Calculated properties

We ran rev-vdW-DF2//r2SCAN+rVV10 on the reaction AsH2C(CH3)3(g) → AsHC(CH3)3* + H* (dissociative adsorption) at neighbouring atoms of two dimers in one row (bare Ge and bare Ge) on clean (001) surface of silicon with 2×1 periodicity (surface cell area 2.36 nm²) (remark: not checked against measurements; the path was followed in a higher electronic state) and found that its reaction energy from separated reactants to product is -1.37 eV.
When the reaction Si-Si + NH3 → Si-NH2 + H-Si of one molecule with one Si-Si bond in H12Si108 model of a-Si:H with 10% H (mean of representative bonds, n = 3) is calculated with r2SCAN+rVV10 (remark: this method missed its lab check on reaction energies; a learned potential made the glass; some cells of the glass have a lower form; many such bonds gave no path; at some sites the search may have missed a lower form), the reaction energy ΔE referenced to the isolated molecule and the bare glass, negative if favorable is 1.46 eV.
We ran rev-vdW-DF2 on the dissociation of adsorbed MoO2 into adsorbed MoO and O on Mo(111) (remark: this method puts whole depositions too far uphill) and found that its ΔE_rxn (species adsorbed separately) is 0.47 eV.
We ran RPBE//rev-vdW-DF2 on the reaction CCCCO* → CCC* + CO* on Ru(10-11) (remark: not checked against measurements) and found that its ΔE_rxn (species adsorbed separately) is -0.73 eV.
When the reaction O-H* + Ti(NMe2)4 → O-Ti(NMe2)3* + HNMe2 (Ti(NMe2)4 = tetrakis(dimethylamido)titanium) on a-Al2O3 with a surface OH coverage of 7.2 per nm² (1.11 nm² surface unit cell) is calculated with rev-vdW-DF2//r2SCAN+rVV10 (remark: not checked against measurements; one patch of a glass that a learned potential made; the slab has a lower form), the ΔE_rxn (separated reactants → separated products, surface annealed) is -1.87 eV.
When the reaction CH3CH2CHCH2* → CH3CHCHCH2* + H* on Ir(211) is calculated with optB88-vdW//rev-vdW-DF2 (remark: not checked against measurements), the ΔE_rxn (species adsorbed separately) is -0.77 eV.
When NH3(ad) + I(ad) → NH2(ad) + HI(ad) on IrSi(011) (Si termination, b < a < c) is calculated with RPBE//rev-vdW-DF2 (remark: not checked against measurements), the ΔE_rxn (species adsorbed separately) is 1.47 eV.
We ran RPBE//rev-vdW-DF2 on CH2NCH_ads → CHNCH_ads + H_ads on silicon-terminated CoSi2(111) (remark: not checked against measurements) and found that its ΔE_rxn (species adsorbed separately) is 0.03 eV.
We ran rev-vdW-DF2//r2SCAN+rVV10 on the etch step (*O)2SiF2 + HF(g) + HF(g) → (*O)SiF3 + *OH + HF(g) (HF breaking the Si-O back bond, with a second HF as the proton's relay) on a-SiO2 (4.1 F/nm²) (at the silicon atom that originally has 1.56 and 1.58 Å Si-F bonds and 1.60 and 1.61 Å Si-O bonds, losing the 1.61 Å bond, 1.45 nm² per cell) (remark: not checked against measurements; one patch of a glass that a learned potential made; one site of one small amorphous model; the surface is metastable, as it has a lower form) and found that its reaction energy ΔEr (free reactants → free products) is -0.30 eV, its E(adsorbed products) − E(separated reactants) is -0.76 eV and its desorption energy E_des of the volatile product is 0.45 eV.
When the dissociation of adsorbed CH3C(N)CHO into adsorbed CH3C(N)CO and H on Cu(111) is calculated with rev-vdW-DF2 (remark: not checked against measurements), the ΔE_rxn (species adsorbed separately) is 0.67 eV.
When CH3N(C)CH2CH2NCH3* → CH3N(C)CH2CH2NCH2* + H* on Al/Ni-terminated NiAl(110) is calculated with optB88-vdW//rev-vdW-DF2 (remark: not checked against measurements), the ΔE_rxn (species adsorbed separately) is 0.12 eV.
When the reaction Al(acac)Cl* → AlCl* + acac* on Al-terminated θ-CuAl2(001) (acac: acetylacetonate) is calculated with RPBE//rev-vdW-DF2 (remark: this method puts whole depositions too far uphill; the surface itself rearranges), the ΔE_rxn (species adsorbed separately) is 0.62 eV.
When the reaction Si2H6* + Br* → SiH3SiH2* + HBr* on Si-terminated C54-TiSi2(111) precovered with 8.8 Br per nm² (1.36 nm² surface supercell) is calculated with optB88-vdW//rev-vdW-DF2 (remark: not checked against measurements; the surface itself rearranges; an adsorbed state may be short-lived; the layer rearranges into a higher form than its reference, and a lower one may exist; the layer has a lower arrangement that the search missed; the search may have missed a lower arrangement of the layer; may include a further rebuilding of the surface; the layer is metastable), the ΔE_rxn (species adsorbed separately) is 1.46 eV.
We ran r2SCAN+rVV10//rev-vdW-DF2 on the reaction cyclo[CH2CH2CH2CHCHCH]* → chd* + H* on Si-terminated tetragonal MoSi2(112) (chd: 1,3-cyclohexadiene) (remark: not checked against measurements) and found that its ΔE_rxn (species adsorbed separately) is -0.30 eV.
When CH2CC(ads) → CHCC(ads) + H(ads) on Si-terminated PtSi(011) (axes b < a < c) is calculated with r2SCAN+rVV10//rev-vdW-DF2 (remark: not checked against measurements), the ΔE_rxn (species adsorbed separately) is 0.73 eV.
We ran RPBE//rev-vdW-DF2 on CH3NH2* dissociation into CH3* and NH2* on the N/Ti-terminated TiN(100) surface (remark: not checked against measurements) and found that its ΔE_rxn (species adsorbed separately) is 0.10 eV.